formula, space group, case, method, remark, result
Rb2K2Mg2SnSi, Amm2, -, r²SCAN, -, m_e* 0.19 m_0
L12 TiPd3, Pm-3m, "-3.6% uniaxial strain along [111], other dimensions held", WC+SOC, -, density of states N(E) averaged over approximately E_F ± 0.2 eV 0.553 states/eV per atom; average electron speed at the Fermi level 2.129 10⁵ m/s
Cr8VTaHf2, P-4m2, -, MACE-MPA-0 (machine-learned potential), -, shear modulus (VRH average) 61.26 GPa; polycrystalline Young's modulus (Hill) 164.9 GPa; elastic stiffness constant C11 266.2 GPa; elastic stiffness constant C12 121.8 GPa; elastic stiffness constant C13 145.3 GPa; elastic stiffness constant C33 244.1 GPa
AgEuSeF, P4/nmm, -, PBEsol+SOC, -, magnetic moment 1.7 μ_B/atom
C4H6O2S2, P-1, pressurized to 6 GPa, DD-r2SCANH, -, theoretical bandgap energy 4.7 eV
RuPb2, P4/mmm, -, WC, doubtful: it includes the strain energy of another functional's geometry, formation enthalpy 0.4 eV atom⁻¹
PtNi4Pd4, I4/mmm, -, GGA-PBEsol, -, volume 13 Å³/atom
Al2Mg2Se3Te2, P-3m1, -, r²SCAN, -, "theoretical direct gap E_g,dir 2.642 eV"